Formula	Space group	System	Theory	Remark	Result
an extra W atom in organosilicate glass (SiCOH) with one methyl group to each Si	-	charge +1, mean over cells' lowest sites	r2SCAN	this method missed its lab check; the glass is a bond-switching model	shortest interatomic distance from W 1.68 Å
cubic Ag	Fm3̄m	Ag-site W impurity at the edge dislocation (b = 1/2⟨110⟩), Burgers vector 1/2⟨110⟩, line along ⟨112⟩, glide plane (111), one defect per 9.9 Å of line	PBEsol	-	shortest interatomic distance to W in the bulk crystal 2.83 Å; Löwdin atomic charge on W (bulk) -0.36 e